First-principles data

formula  space group  case  method  remark  result
rhombohedral MoS₂  -  Au substitutional on Mo (Au(Mo))  hybrid DFT (HSE06)  a charge may not be stable  zero-phonon line (ZPL) for hole capture at q = -2 1.10 eV; structural relaxation energy after a defect of charge -2 captures a hole 0.05 eV; photoluminescence peak energy for radiative recombination of a valence-band hole with the defect in charge state -2 1.05 eV; luminescence band width at room temperature for capture of a hole by the defect with charge -2 0.12 eV
monoclinic Al₇BN₈  Cm, #8  Pt substitutional on Al (Pt(Al)), an ordered alloy, on the 4b site with 4 N neighbours at a mean 1.90 Å  hybrid DFT (HSE06)  -  zero-phonon line (ZPL) for hole capture at q = -1 2.58 eV; structural relaxation energy after a defect of charge -1 captures a hole 1.11 eV; mean phonon energy ħω for hole capture at q = -1 50 meV; lower-bound estimate of the Huang–Rhys parameter S for hole trapping in charge state -1 22.3; ΔE_b (classical, nonradiative hole capture, q = -1) 0.48 eV; photoluminescence peak energy for radiative recombination of a valence-band hole with the defect in charge state -1 1.47 eV
rhombohedral BaTiO₃  R3m, #160  Ir substitutional on Ba (Ir(Ba))  r2SCAN with HSE06 band edges  -  zero-phonon line for electron capture in charge state +3 2.64 eV; Franck–Condon relaxation energy on electron trapping by the +3 charge state 1.41 eV; average phonon energy for electron capture in charge state +3 44 meV; lower-bound estimate of the Huang–Rhys parameter S for electron trapping in charge state +3 31.9; classical barrier height E_b for radiationless electron capture at defect charge +3 0.27 eV; photoluminescence linewidth at room temperature for recombination of a conduction-band electron with the defect in charge state +3 0.71 eV
tetragonal Al₂SbAs  P4̄m2, #115  Ti substitutional on Al (Ti(Al)), an ordered alloy  DD-RSH-CAM  this method missed its lab check on levels  zero-phonon line (ZPL) for hole capture at q = -1 1.09 eV; structural relaxation energy after a defect of charge -1 captures a hole 0.14 eV; mean phonon energy ħω for hole capture at q = -1 31 meV; lower-bound estimate of the Huang–Rhys parameter S for hole trapping in charge state -1 4.6; ΔE_b (classical, nonradiative hole capture, q = -1) 1.57 eV; photoluminescence peak energy for radiative recombination of a valence-band hole with the defect in charge state -1 0.94 eV
InAl3As4  P-43m  Ru on Al's site, an ordered alloy  DD-RSH-CAM  -  zero-phonon line (ZPL) for hole capture at q = -1 1.35 eV; structural relaxation energy after a defect of charge -1 captures a hole 0.22 eV; mean phonon energy ħω for hole capture at q = -1 26 meV; lower-bound estimate of the Huang–Rhys parameter S for hole trapping in charge state -1 8.6; ΔE_b (classical, nonradiative hole capture, q = -1) 1.44 eV; photoluminescence peak energy for radiative recombination of a valence-band hole with the defect in charge state -1 1.13 eV
cubic Al₈SbAs₇  F4̄3m, #216  Ir substitutional on Al (Ir(Al)), an ordered alloy, on the 16e site with 3 As + 1 Sb neighbours at a mean 2.49 Å  hybrid DFT (HSE06)  -  zero-phonon line for electron capture in charge state +1 1.05 eV; Franck–Condon relaxation energy on electron trapping by the +1 charge state 0.21 eV; average phonon energy for electron capture in charge state +1 26 meV; lower-bound estimate of the Huang–Rhys parameter S for electron trapping in charge state +1 8.3; classical barrier height E_b for radiationless electron capture at defect charge +1 0.81 eV; vertical emission energy for radiative electron capture by the +1 state 0.83 eV
cubic Al₄Sb₃As  P4̄3m, #215  Pb substitutional on Al (Pb(Al)), an ordered alloy  hybrid DFT (HSE06)  this method missed its lab check on levels  zero-phonon line (ZPL) for hole capture at q = 0 1.01 eV; structural relaxation energy after a defect of charge 0 captures a hole 0.16 eV; mean phonon energy ħω for hole capture at q = 0 24 meV; lower-bound estimate of the Huang–Rhys parameter S for hole trapping in charge state 0 6.7; ΔE_b (classical, nonradiative hole capture, q = 0) 1.14 eV; photoluminescence peak energy for radiative recombination of a valence-band hole with the defect in charge state 0 0.85 eV
LiNbO3-type LiTaO₃  -  Pd at an interstitial site (Pdᵢ)  hybrid DFT (HSE06)  a lower state may be missing; a charge may not be stable; the guest may have taken a host atom's site; this method missed its lab check on levels  zero-phonon line for electron capture in charge state +3 3.11 eV; Franck–Condon relaxation energy on electron trapping by the +3 charge state 1.51 eV; average phonon energy for electron capture in charge state +3 70 meV; lower-bound estimate of the Huang–Rhys parameter S for electron trapping in charge state +3 21.5; classical barrier height E_b for radiationless electron capture at defect charge +3 0.43 eV; vertical emission energy for radiative electron capture by the +3 state 1.60 eV